| Crystal | Space group | Functional | Remark | Energy of formation [eV per atom] | lab value |
|---|---|---|---|---|---|
| CdZnSrF6 | P312, No. 149 | r²SCAN | - | -3.1 | - |
| SnSi3O8 | Pmmm, No. 47 | GGA-PBEsol | - | -2.4 | - |
| Mo2W3C5 | Amm2 | HSE06 | doubtful: it includes the strain energy of another functional's geometry | -0.2 | - |
| HgCsSb | R3m, No. 160 | HSE06 | doubtful: it includes the strain energy of another functional's geometry | -0.4 | - |
| NiMoGe2 | P4mm, No. 99 | GGA-PBEsol | - | 0.0 | - |
| AgNi4Sb | C2/m, No. 12 | r2SCAN+rVV10 | - | 0.1 | - |
| In4ZnPd | P4/mmm, No. 123 | GGA-PBEsol | - | -0.2 | - |
| MgZn4Te5 | I-4 | LDA | doubtful: it includes the strain energy of another functional's geometry | -0.5 | - |
| Mg4RbSb3 | R-3m, No. 166 | r2SCAN+D4 | - | -0.6 | - |
| Al7N3Sb4 | R3 | rSCAN | doubtful: it includes the strain energy of another functional's geometry | -0.5 | - |
| PbAg2SiTe4 | I-42m, No. 121 | vdW-DF-cx | doubtful: it includes the strain energy of another functional's geometry | 0.0 | - |
| YInSe3 | R3c | LDA | doubtful: it includes the strain energy of another functional's geometry | -1.1 | - |
| Al2In2NP3 | P3m1, No. 156 | PET-MAD-S 1.6 (machine-learned potential) | - | -0.4 | - |
| Ba4AsCl5 | Immm, No. 71 | r²SCAN | - | -2.5 | - |
| SnCu2Au2Sb | I4mm, No. 107 | r2SCAN+rVV10 | - | 0.0 | - |
| Co2Cd2Ge | P-3m1 | r²SCAN | - | 0.2 | - |
| RbBC | P63/mmc, No. 194 | RPA@r2SCAN | - | 0.3 | - |
| AgAlMo5Ti | Pmm2, No. 25 | HSE06 | doubtful: it includes the strain energy of another functional's geometry | 0.1 | - |
| PbSnAg6Ba2 | Amm2, No. 38 | optB86b-vdW | doubtful: it includes the strain energy of another functional's geometry | -0.2 | - |
| LaRhAsO | P4/nmm | mBEEF | - | -2.2 | - |
| ZrGe2N4 | R3m, No. 160 | GGA-PBEsol | doubtful: two programs disagree under PBEsol | -0.5 | - |
| IrAlO4 | Cmmm | rSCAN | - | -1.9 | - |
| AgIO3 | R3m | r²SCAN | doubtful: two programs disagree under PBEsol | -0.2 | AgIO3 (Pca21): formation enthalpy -41.7 kcal/mol (298 K) |
| KAg2PTe4 | I-42m | PBEsol+D3(BJ) | doubtful: it relaxed to a cell whose proportions differ from the given one's by over 8% | -0.1 | - |
| Sn2Se3 (tin sesquiselenide) | P-3m1, No. 164 | LDA | - | -0.4 | - |
| Sn2Cu2Ni | P-6m2, No. 187 | r²SCAN | - | -0.1 | - |
| BaAlGaO4 | P1 | LDA | - | -3.0 | - |
| Cu2InAlSe2S2 | P1 | r2SCAN+D3(BJ)-ATM | - | -0.7 | - |
| TaMoSe4 | P-6m2, No. 187 | LDA | - | -0.8 | - |
| AlRhRuTa | I-4m2, No. 119 | r²SCAN | - | -0.8 | - |
| SrCu2Se2 | I4/mmm | r2SCAN+D4 | doubtful: it includes the strain energy of another functional's geometry | -1.0 | - |
| Ga2InPd4Sc | P4/mmm, No. 123 | LDA | doubtful: it includes the strain energy of another functional's geometry | -0.7 | - |